DFT results

Y,Nb co-doped antipolar orthorhombic Pbca HfO2 with 12.5% Y and 12.5% Nb on the cation sites, zero external stress, random alloy modelled by one Hf24Y4Nb4O64 SQS
functional: r2SCAN+rVV10
effective coordination number (ECN) of O: 3.4
average bond length lav of O: 2.129 Å

MoOCl3 adsorbed on Si-terminated tetragonal MoSi2(112) precovered with 12.1 O per nm², 1.24 nm² cell
functional: RPBE//rev-vdW-DF2
remark: the same calculation in rev-vdW-DF2 missed its lab check on clean surfaces; the surface itself rearranges; it may split as it lands; the layer has a lower arrangement that the search missed; may include a further rebuilding of the surface
Ead (negative = bound): 0.39 eV

InGaZnO4 (amorphous, low density, 5.24 g/cm³), O atom (of a hydroxyl; neighbours Zn at 2.20 Å (which has 4 O), In at 2.21 Å (5 O), In at 2.26 Å (5 O); H at 0.975 Å; 0.97 Å from the defect) at interstitial H (charge +1; as a hydroxyl; nearest metals Zn at 2.6 Å, In at 2.6 Å, In at 2.7 Å, Zn at 2.9 Å and Zn at 3.1 Å)
functional: r2SCAN ΔSCF
remark: a learned potential made the glass; without the cell's charged background, about 0.2 eV higher per unit of positive charge
ΔBE(O 1s) relative to the O mean in the defect-free film: 2.06 eV

pristine RuAl (110) facet, surface Ru atom (bonded to H, 6 Al and 4 Ru, and to C of the adsorbate; 0.1 Å above the adsorbate-free surface's top heavy atom; one of 2 alike) beside intact adsorbed NiCp2, surface coverage 1.00 nm⁻²
functional: PBEsol ΔSCF on r2SCAN+rVV10 geometries
remark: its lab check passed, but had no case like this; partly dissociated, with a bond stretched by over 18%
Ru 3d5/2 CLS relative to the substrate component: 0.09 eV

P42/nmc-phase ZrO2 whose cation sites are 12.5% Gd and whose anion sites are 6.25% F, zero external stress, random alloy modelled by one Zr28Gd4O60F4 SQS
functional: r2SCAN+rVV10
Born effective charge Z* of Gd (average): 4.04 e
Born effective charge Z* of Zr (average): 5.36 e
Born effective charge Z* of O (average): -2.66 e
Born effective charge Z* of F (average): -1.60 e

H2S on an otherwise clean Rh(111) surface, coverage 1.01 per nm², reacted: split into S (on Rh) and 2 × H (on Rh), 2 S-H bonds opened
functional: rev-vdW-DF2
remark: the same calculation in r2SCAN+rVV10 missed its lab check; other products may be lower
reactive adsorption energy relative to the gas-phase molecule (negative = exothermic): -3.34 eV

D022 Al3Ta (I4/mmm), D022 structure
functional: DFT (r2SCAN)
remark: not checked against measurements
total Fermi surface area, summed over both spins: 5.21 Å⁻²
average carrier speed at the Fermi level: 4.58 ×10⁵ m/s
DOS at EF: 0.180 states/(eV atom)

TS3 for Si–Ge cleavage by HF in the SiGe cluster model SiH(OH)2-GeH3 in aqueous solution, 3 further explicit waters, etchant at 1 mol/L, associative path; at this point: H transfer
functional: ωB97M-V/SMD//B3LYP-D4
IAO atomic charge at the Si centre: 1.75 e
IAO-derived partial atomic charge on the Ge being displaced: -0.22 e

amorphous Al2O3 film surface with an areal OH density of 7.2/nm², reaction O-H* + Mo(MeCp)(CO)2(NO) → O-Mo(CO)2(NO)* + MeCpH (Mo(MeCp)(CO)2(NO) = dicarbonyl(methylcyclopentadienyl)(nitrosyl)molybdenum) at a full inhibitor layer of acetylacetone (enol) (bound by Hacac + OH* → C5H7O2* + H2O; 3.6 per nm²), less one molecule per cell,, cell footprint 1.11 nm², gas pressure set to 10 Pa
functional: transition-state theory on rev-vdW-DF2//r2SCAN+rVV10
remark: not checked against measurements; one patch of a glass that a learned potential made; the slab has a lower form; with estimated vibrations
log10 of net reaction events per site per second at 150 °C, disregarding competing reactions: -19.2
log10 of net reaction events per site per second at 250 °C, disregarding competing reactions: -16.0
log10 of net reaction events per site per second at 350 °C, disregarding competing reactions: -13.7

cyclo[CH(O)CH2CH2CHCHCH2CH2CH]* + O* → cyclo[CCH2CH2CH(O)CHCH2CH2CH]* + OH* on Ru(0001)
functional: rev-vdW-DF2
remark: this method missed its lab check
E_act vs. separately adsorbed reactants: 1.21 eV

quartz (silicon dioxide) (P3_221), Si(i), most stable geometry for each charge state
functional: hybrid DFT (HSE06)
remark: a doubtful state; the supercell may bias an open shell's anisotropy; depends on the cell's size; not checked against measurements
linear strain dependence of the formation energy under in-plane biaxial tension on (001), defect charge +1, Fermi level pinned at the valence band edge: -129 meV/%
strain derivative of the defect formation energy for uniaxial stress along [100] (tensile strain positive), charge state +1, EF at the VBM, minimum over defect orientations: -95 meV/%
maximum strain derivative of the defect formation energy over orientations, uniaxial tension along [100], charge state +1, Fermi level at the VBM: -1 meV/%

amorphous Ga-Zn oxide (Ga:Zn = 5:1), O atom (bonded to 3 Ga; 2.60 Å from the defect) at an O vacancy holding one H (charge +1; as H on metal; the missing O was bonded to 2 Ga and 1 Zn; nearest metals Ga at 1.9 Å, Ga at 2.0 Å, Ga at 3.2 Å, Ga at 3.3 Å and Zn at 3.5 Å)
functional: HSE06 on r2SCAN geometries
remark: such values missed their lab check; a learned potential made the glass
¹⁷O C_Q: 6.03 MHz

gaseous Sb(SH)3, name: tris(sulfanyl)antimony
functional: binary-encounter-Bethe (BEB) theory on Hartree-Fock orbitals with an ωB97M-V threshold
remark: not checked against measurements
Maxwellian-averaged ionization rate coefficient at an electron temperature of 2 eV: 6.9e-16 m³/s
Maxwellian-averaged ionization rate coefficient at an electron temperature of 3 eV: 5.1e-15 m³/s
Maxwellian-averaged ionization rate coefficient at an electron temperature of 5 eV: 2.9e-14 m³/s
Maxwellian-averaged ionization rate coefficient at an electron temperature of 10 eV: 1.3e-13 m³/s

hydroxylated (0001) surface of wurtzite ZnO with 5.6 bridging OH groups per nm², (dimethylamino)trimethylsilane adsorbed, in-plane cell area 1.08 nm²
functional: transition-state theory on optB88-vdW//r2SCAN+rVV10
remark: not checked against measurements; includes a rearrangement of the surface; the polar slab has an unscreened field
Arrhenius parameter Ea of molecular desorption at 250 °C: 0.78 eV
log10(k_des/s⁻¹) for molecular desorption at 150 °C: 9.7
log10(k_des/s⁻¹) for molecular desorption at 250 °C: 11.5
log10(k_des/s⁻¹) for molecular desorption at 350 °C: 12.7

amorphous HfO2 on amorphous Al2O3, O atom (bonded to 4 Hf at 2.09 to 2.62 Å; 1.1 Å into the amorphous HfO2 from the interface) in a stack
functional: r2SCAN ΔSCF on HSE06 geometries
remark: atoms' shifts narrowly missed their lab check; one small model of the interface
O 1s XPS peak shift towards higher binding energy from the average position inside the amorphous HfO2: 0.68 eV

amorphous Si3N4 with 4.3 NH2 and 4.3 NH per nm², reaction N-H* + Ru(acac)3 → N-Ru(acac)2* + Hacac (Ru(acac)3 = tris(acetylacetonato)ruthenium) at a full inhibitor layer of acetic acid (bound by AcOH + NH2* → C2H3O2* + NH3; 4.3 per nm²), 1.16 nm² cell, gas at 10 Pa
functional: transition-state theory on HSE06-D3(BJ)//r2SCAN+rVV10
remark: not checked against measurements; from a constrained structure, not a true saddle; its edge-sharing tetrahedra may be unusually reactive; one patch of a glass that a learned potential made; the slab has a lower form; with estimated vibrations
log10 of the reactive sticking coefficient at 250 °C: -39.8